Formula  System  Theory  Remark  Result
IGZO (InGaZnO₄)  O primary knock-on atom (PKA), layered, Ga/Zn-ordered structure, axes b < a < c, bonded to 1 Ga and 3 In, 182-atom cell at 0 K, kicked about 3° off [001], 56° from pointing at a bonded neighbour, on a line that passes 1.7 Å from the O atom 4.5 Å ahead, one trajectory after a recoil of 15.7 eV  r2SCAN molecular dynamics  may be off, as a trajectory didn't conserve energy well  primary knock-on atom (PKA) kinetic energy E_k at a simulation time of 311.51 fs 0.01 eV; primary knock-on atom (PKA) kinetic energy E_k at a simulation time of 469 fs 0.02 eV
tungsten disulfide (WS₂)  S primary knock-on atom (PKA), 2H polytype, bonded to 3 W, 150-atom cell at 0 K, at r2SCAN+rVV10's lattice, kicked about 3° off [0001], 47° from pointing at a bonded neighbour, on a line that passes 0.2 Å from the S atom 3.1 Å ahead, one trajectory after a recoil of 35.7 eV  r2SCAN molecular dynamics  may be off, as a trajectory didn't conserve energy well  primary knock-on atom (PKA) kinetic energy E_k at a simulation time of 38.94 fs 3.89 eV; primary knock-on atom (PKA) kinetic energy E_k at a simulation time of 59.87 fs 1.09 eV; primary knock-on atom (PKA) kinetic energy E_k at a simulation time of 87.72 fs 1.06 eV; primary knock-on atom (PKA) kinetic energy E_k at a simulation time of 132.47 fs 3.45 eV; primary knock-on atom (PKA) kinetic energy E_k at a simulation time of 196.49 fs 5.21 eV; primary knock-on atom (PKA) kinetic energy E_k at a simulation time of 296.44 fs 0.44 eV